Calculated properties

Ga2AlB5N8 in R3m, C substituting for N (site 6 of 8), 3.12% C / optB88-vdW / calculated largest energy gap near the Fermi level 1.476 eV / calculated ε(lowest unoccupied) − ε(highest occupied) 0.000 eV
MgNi2O5 in C222_1, neutral Mg self-interstitial (Mg_i), 32 atoms/cell / HSE06 (remark: doubtful: the moment doesn't fit the electron count, so bands are partly filled on this k-mesh) / calculated largest energy gap near the Fermi level 0.502 eV / calculated ε(lowest unoccupied) − ε(highest occupied) 0.000 eV / total spin moment m_s of the cell 1 μ_B / largest on-site spin moment 1.313 μ_B
Hg3Zn5Te8 in Cm / HSE06 / calculated largest energy gap near the Fermi level 1.101 eV / calculated ε(lowest unoccupied) − ε(highest occupied) 1.101 eV
Sn2GeSi3N8 in C2/m, Sb substituting for Si (6-fold site), 1 in 6 / HSE06 / calculated largest energy gap near the Fermi level 1.800 eV / calculated ε(lowest unoccupied) − ε(highest occupied) 0.000 eV
ordered Ga0.5Al0.5P0.5Sb0.5 in Pm / PBE0 / calculated largest energy gap near the Fermi level 1.739 eV / calculated ε(lowest unoccupied) − ε(highest occupied) 1.739 eV
K3Cu3P2 in R-3m, neutral Cu on the P site (Cu_P), 32 atoms/cell / HSE12 / calculated largest energy gap near the Fermi level 1.383 eV / calculated ε(lowest unoccupied) − ε(highest occupied) 1.383 eV
CsCu3O2 in P-3m1, Zn replacing Cu (Zn_Cu), site fraction 1/18 / HSE06 / calculated largest energy gap near the Fermi level 1.580 eV / calculated ε(lowest unoccupied) − ε(highest occupied) 1.007 eV / total spin moment m_s of the cell 1 μ_B / largest on-site spin moment 0.146 μ_B
K2AcBiSe4 in P2/m, Sr replacing Ac (Sr_Ac), site fraction 1/4 / HSE06 / calculated largest energy gap near the Fermi level 2.212 eV / calculated ε(lowest unoccupied) − ε(highest occupied) 0.000 eV